Computed values

* hexagonal titanium chromium arsenide (TiCrAs) (space group P-62m): r²SCAN + spin-orbit coupling MCA constant 0.22 MJ/m³, magnetic anisotropy ΔE 0.062 meV per magnetic atom, magnetic anisotropy field H<sub>K</sub> 1.0 T, hardness parameter κ 0.97, theoretical maximum energy product 59 kJ/m³
* Cd3MnI8 (space group R-3m): r²SCAN + spin-orbit coupling MCA constant 0.0002 MJ/m³, magnetic anisotropy ΔE 0.0006 meV per magnetic atom
* SrMnS2 (space group Cmcm): r²SCAN + spin-orbit coupling MCA constant 0.040 MJ/m³
* hexagonal Hf-Cr-Al compound Hf<sub>6</sub>CrAl<sub>2</sub> (space group P-62m): r²SCAN + spin-orbit coupling MCA constant 1.14 MJ/m³, magnetic anisotropy ΔE 1.3 meV per magnetic atom
* hexagonal V-Ir-Pt compound V<sub>2</sub>Ir<sub>3</sub>Pt<sub>3</sub> (space group P-6m2): r²SCAN + spin-orbit coupling MCA constant -0.045 MJ/m³, magnetic anisotropy ΔE -0.032 meV per magnetic atom
* MnFeAl2 (space group I4/mmm): r²SCAN + spin-orbit coupling MCA constant -0.30 MJ/m³, magnetic anisotropy ΔE -0.050 meV per magnetic atom
* hexagonal tantalum nickel germanide (Ta<sub>2</sub>Ni<sub>3</sub>Ge) (space group P6<sub>3</sub>/mmc): r²SCAN + spin-orbit coupling MCA constant -0.50 MJ/m³, magnetic anisotropy ΔE -0.050 meV per magnetic atom
* HfNbV (space group Imma): r²SCAN + spin-orbit coupling MCA constant 1.79 MJ/m³, magnetic anisotropy ΔE 0.61 meV per magnetic atom
* orthorhombic Ni-Rh-Ir compound Ni<sub>3</sub>RhIr<sub>2</sub> (space group Fddd): r²SCAN + spin-orbit coupling MCA constant 0.11 MJ/m³, magnetic anisotropy ΔE 0.024 meV per magnetic atom, spin-only saturation magnetization μ₀M_s 0.15 T
* tetragonal iron rhodium zinc germanide (FeRh<sub>4</sub>Zn<sub>2</sub>Ge) (space group P4/mmm): r²SCAN + spin-orbit coupling MCA constant -0.13 MJ/m³, magnetic anisotropy ΔE -0.085 meV per magnetic atom
* Al5Mn2Y (space group I4/mmm): r²SCAN + spin-orbit coupling MCA constant -0.055 MJ/m³, magnetic anisotropy ΔE -0.023 meV per magnetic atom
* rhombohedral sodium manganese titanium sulfide (Na<sub>4</sub>Mn<sub>3</sub>TiS<sub>8</sub>) (space group R-3m): r²SCAN + spin-orbit coupling MCA constant 0.036 MJ/m³, magnetic anisotropy ΔE 0.023 meV per magnetic atom
* hexagonal Hf-Zr-Fe compound Hf<sub>2</sub>Zr<sub>6</sub>Fe (space group P-62m): r²SCAN + spin-orbit coupling MCA constant -0.29 MJ/m³, magnetic anisotropy ΔE -0.36 meV per magnetic atom
* Co2NiGe (space group P4/mmm): r²SCAN + spin-orbit coupling MCA constant -1.59 MJ/m³, magnetic anisotropy ΔE -0.23 meV per magnetic atom
* FeNiPdPt (space group I-4m2): r²SCAN + spin-orbit coupling MCA constant 1.88 MJ/m³, magnetic anisotropy ΔE 0.31 meV per magnetic atom, magnetic anisotropy field H<sub>K</sub> 4.4 T, hardness parameter κ 1.44, theoretical maximum energy product 226 kJ/m³
* tetragonal B<sub>2</sub>CoFe<sub>4</sub>P (space group I4/mcm): r²SCAN + spin-orbit coupling MCA constant 0.41 MJ/m³, magnetic anisotropy ΔE 0.039 meV per magnetic atom, magnetic anisotropy field H<sub>K</sub> 0.71 T, hardness parameter κ 0.50, theoretical maximum energy product 413 kJ/m³
* hexagonal BCo<sub>3</sub>LaSi (space group P6/mmm): r²SCAN + spin-orbit coupling MCA constant -0.14 MJ/m³, magnetic anisotropy ΔE -0.022 meV per magnetic atom
* tetragonal hafnium molybdenum oxide (HfMoO<sub>4</sub>) (space group I4<sub>1</sub>/amd): r²SCAN + spin-orbit coupling MCA constant 0.27 MJ/m³, magnetic anisotropy ΔE 0.11 meV per magnetic atom, magnetic anisotropy field H<sub>K</sub> 1.8 T, hardness parameter κ 1.57, theoretical maximum energy product 28 kJ/m³
* orthorhombic AsCMn<sub>3</sub> (space group Cmcm): r²SCAN + spin-orbit coupling MCA constant 0.013 MJ/m³, magnetic anisotropy ΔE 0.0017 meV per magnetic atom
* orthorhombic iron gallium germanide (Fe<sub>5</sub>Ga<sub>3</sub>Ge<sub>2</sub>) (space group Cmcm): r²SCAN + spin-orbit coupling MCA constant 0.20 MJ/m³, magnetic anisotropy ΔE 0.035 meV per magnetic atom
* orthorhombic V-Rh compound VRh (space group Cmmm): r²SCAN + spin-orbit coupling MCA constant 0.032 MJ/m³, magnetic anisotropy ΔE 0.0055 meV per magnetic atom
* tetragonal Ti-Cr-Mn compound Ti<sub>4</sub>CrMn<sub>5</sub> (space group P4/mmm): r²SCAN + spin-orbit coupling MCA constant 0.076 MJ/m³, magnetic anisotropy ΔE 0.011 meV per magnetic atom, magnetic anisotropy field H<sub>K</sub> 0.56 T, hardness parameter κ 0.90, theoretical maximum energy product 23 kJ/m³
* Mn5Al (space group Cmmm): r²SCAN + spin-orbit coupling MCA constant 0.17 MJ/m³, magnetic anisotropy ΔE 0.017 meV per magnetic atom, magnetic anisotropy field H<sub>K</sub> 1.5 T, hardness parameter κ 1.65
* tetragonal V-Cr-Al compound VCrAl (space group I4mm): r²SCAN + spin-orbit coupling MCA constant 0.073 MJ/m³, magnetic anisotropy ΔE 0.0095 meV per magnetic atom